formula & symmetry & case & method & remark & result \\
\hline
Ca$_2$N$_2$S & C2/c & - & TM & doubtful: it includes the strain energy of another functional's geometry & heat of formation -1.2 eV/atom \\
Li$_2$BaCaP$_2$ & P$\bar{3}$m1 & rubidium-on-barium substitution, 1/4 substitution & HSE06 & - & calculated maximum bandgap in the neighbourhood of the Fermi energy 1.447 eV; calculated ε(lowest unoccupied) − ε(highest occupied) 0.000 eV \\
Y$_5$Ru$_2$Ga & Fmmm & zinc-on-gallium substitution, 1/4 substitution & PBEsol & - & DOS near E$_F$ (about ±0.4 eV) 0.767 states/eV per atom \\
HfIr$_2$Zn & Fm$\bar{3}$m & - & optB86b-vdW & doubtful: it includes the strain energy of another functional's geometry & heat of formation -0.7 eV/atom \\